DFT results

According to HISS, W6MoRh (Cmmm) has an electronic density of states near the Fermi level (within about 0.2 eV) of 0.485 states/eV per atom. At the HSE level, Sr2Zn3 (No. 164) shows an electronic density of states near the Fermi level (within about 0.2 eV) of 0.539 states/eV per atom. At the r²SCAN level, Cd2Hg2ZnSe5 (Cm) (+0.75% biaxial strain in the (001) plane) shows a maximum first-shell bond length around cadmium of 2.670 Å and a strain perpendicular to the (001) plane of -0.924 %. According to HSE, BaCaPd4Zn4 (Cmmm) has a V/N of 20.4 Å³/atom. At the r²SCAN level, Ba4P2O (No. 64) ((001) plane strained biaxially by +0.5%) shows a maximum first-shell bond length around oxygen of 2.986 Å and a strain perpendicular to the (001) plane of -0.546 %. According to r²SCAN, BaSiS3 (C2/m) has a mh* (harmonic average over directions) of 1.654 m_e. According to GGA-PBEsol, Be2Zn3CdS4Te2 (P1) has a Γ-point frequency of the computational cell's topmost phonon branch of 548.5 cm⁻¹. According to r²SCAN+SOC, PbGe3Si (Imm2) (+3% uniaxial strain along [010], other dimensions held) has an electronic density of states near the Fermi level (within about 0.2 eV) of 0.080 states/eV per atom. At the r²SCAN+rVV10 level, NbF4 (P21/c) (on the lattice of VF4) shows an electronic density of states near the Fermi level (within about 0.4 eV) of 0.484 states/eV per atom and a Γ-point frequency of the computational cell's topmost phonon branch of 672.1 cm⁻¹. At the MS1 level, LaCoGa3 (I4mm) shows an electronic density of states near the Fermi level (within about 0.2 eV) of 0.763 states/eV per atom. At the optPBE-vdW level, Cu2Sc2STe3 (No. 5) shows a ΔEf of -0.88 eV atom⁻¹. According to r²SCAN+D3(BJ), K2CuI (No. 63) has a ΔEf of -0.68 eV atom⁻¹. At the GGA-PBEsol level, orthorhombic bismuth metasilicate (No. 36) shows a computed band gap of 2.70 eV. According to r²SCAN+rVV10, Ge5SiC2 (No. 160) has a ΔEf of 0.50 eV atom⁻¹. At the r²SCAN+D3(BJ) level, Ag2HgSnS2TeSe (P1) shows a ΔEf of -0.27 eV atom⁻¹. At the GGA-PBEsol level, BaGa2Te4 (No. 66) shows a V/N of 33.9 Å³/atom. According to LDA, NbRuCuAl (No. 216) has a V/N of 13.9 Å³/atom. At the r²SCAN level, PdPbF6 (R-3) (+1% biaxial strain in the (0001) plane) (remark: without LO-TO splitting) shows a maximum zone-center phonon frequency (no LO-TO splitting) of 557 cm⁻¹. According to MS-B86bl, HfPtNiZn (No. 216) has an electronic density of states near the Fermi level (within about 0.2 eV) of 0.549 states/eV per atom and an average Fermi velocity of 5.240 10⁵ m/s. At the PET-MAD-S 1.6 (machine-learned potential) level, CsNaIn2Si2 (No. 99) shows a V/N of 30.7 Å³/atom. According to r²SCAN, Ca2RuNiGe2 (No. 115) has a product of resistivity and electron mean free path along the c direction of 20.18 10⁻¹⁶ Ω m². At the GGA-PBEsol level, WGeSi (No. 107) shows a Debye temperature ΘD from the average sound velocity of 525.3 K. At the WC level, BaSrMnTeO6 (No. 216) (remark: not the ground state) shows a total magnetic moment per atom of 0.50 μB per atom. At the HSE level, TaMoPt2 (No. 47) shows an electronic density of states near the Fermi level (within about 0.2 eV) of 0.521 states/eV per atom and an average Fermi velocity of 4.443 10⁵ m/s.